Simulation summary

BaIn2Se4 [Cccm] | r²SCAN | density 5.04 g cm⁻³ | cohesive energy 3.68 eV per atom